Computed values

Formula, Space group, Functional, Result
ScU3O10, P-1, r2SCAN+U shifted to the HSE06 gap, refractive index at long wavelengths 2.10; electronic permittivity 4.39; refractive index at 589 nm 2.17; birefringence at long wavelengths 0.053; birefringence at 589 nm 0.076; onset of direct absorption at 1 per μm 2.72 eV
GdCdTiSbO7, Imma, r2SCAN, field gradient Vzz (Gd) -25.1 ×10²¹ V/m²; field gradient's asymmetry (Gd) 0.40; quadrupole coupling size (Gd) 771 MHz; highest NQR line (Gd) 395 MHz; field gradient Vzz (Cd) -16.5 ×10²¹ V/m²; field gradient's asymmetry (Cd) 0.34
Mg2Cu3Zn, R-3m, r2SCAN, mean Bader charge (Mg) 1.55 e; mean Bader charge (Cu) -0.85 e; mean Bader charge (Zn) -0.56 e
Ti3GeN, Cmcm, r2SCAN, quadrupole coupling size (N) 0.406 MHz; highest NQR line (N) 0.384 MHz
Hf2IrPd, Cmcm, r2SCAN, "electrons per atom (filled shells, Hf 5d) 2.9; band centre from the Fermi level (filled shells, Hf 5d) -3.14 eV; electrons per atom (filled shells, Ir 5d) 8.0; band centre from the Fermi level (filled shells, Ir 5d) -3.50 eV; electrons per atom (filled shells, Pd 4d) 9.2; band centre from the Fermi level (filled shells, Pd 4d) -4.11 eV"
Y5AgGa4, P4/mmm, r2SCAN, colour CIELAB (L*) 82; colour CIELAB (a*) 0.00; colour CIELAB (b*) 0.00; colour CIELAB (C*) 0.00
AgInGeS4, I-4, r2SCAN, nearest neighbours (Ge–S) 2.23 Å; nearest neighbours (In–S) 2.49 Å; nearest neighbours (Ag–S) 2.57 Å
KPu(AsO4)2, C2/m, r2SCAN, electron mass (along b) 11 m_e; electron mass (along a) 35 m_e
LiGaUCl6, P-31c, r2SCAN+U, effective density of valence states at 300 K 3e+19 per cm³; distance to the next valence band of its spin 0.00 eV; distance to the valence top of the other spin 0.40 eV
EuGaTeO6, P312, r2SCAN, "sizes of spin moments (with spin-orbit coupling, Eu) 5.94 μB; net spin moment (with spin-orbit coupling) 5.98 μB per formula unit"
FrHgAs, P63/mmc, r2SCAN+rVV10, colour CIELAB (L*) 63; colour CIELAB (a*) 1; colour CIELAB (b*) -8; colour CIELAB (C*) 8
BaCaPd4Sn2, P-6m2, r2SCAN, nearest neighbours (Pd–Sn) 2.71 Å; nearest neighbours (Ca–Pd) 2.88 Å; nearest neighbours (Ba–Pd) 3.33 Å
Ag5Cu3(PO4)4, C2/c, r2SCAN, formation energy -1.44 eV per atom
KSrPuO4, Cm, HSE06, calculated least direct gap 2.92 eV
C15H12N4O, P-1, r2SCAN+rVV10, electron effective mass 13.00 electron masses
C7H2AgI3O2, P21/c, r2SCAN+rVV10, bulk over shear modulus 1.87; longitudinal sound speed 2.64 km/s; transverse sound speed 1.48 km/s; mean sound speed 1.64 km/s; Debye temperature 189 K; minimum lattice thermal conductivity 0.47 W/(m K)
CaAuAl, P-62m, r2SCAN, mean Bader charge (Ca) 1.38 e; mean Bader charge (Au) -2.30 e; mean Bader charge (Al) 0.92 e
Mg2Bi, I4/mmm, r2SCAN, interband ε2 (3 eV) 20; interband ε2 (5 eV) 5.9
Y10Bi3Sb3, P-62m, r2SCAN+rVV10, field gradient Vzz (Bi) 16.3 ×10²¹ V/m²; field gradient's asymmetry (Bi) 0.21; quadrupole coupling size (Bi) 166 MHz; highest NQR line (Bi) 27.6 MHz; field gradient Vzz (Sb) 6.92 ×10²¹ V/m²; field gradient's asymmetry (Sb) 0.28
Pr2ThS5, Pnma, r2SCAN, field gradient Vzz (Th) 15.1 ×10²¹ V/m²; field gradient's asymmetry (Th) 0.47; quadrupole coupling size (Th) 1136 MHz; highest NQR line (Th) 328 MHz
Tl2SnAs2O6, P-3m1, r2SCAN+rVV10, calculated least direct gap 2.75 eV; calculated band gap with spin-orbit coupling 2.62 eV
MgNiO2, I41/amd, r2SCAN+U, bulk modulus 189 GPa
Ba4Ir6O19, I23, r2SCAN, states at the Fermi level 0.28 per eV per atom
La2NiCoO6, R-3, HSE06, sizes of the largest moments within atomic spheres (Ni) 1.59 μB; sizes of the largest moments within atomic spheres (Co) 1.35 μB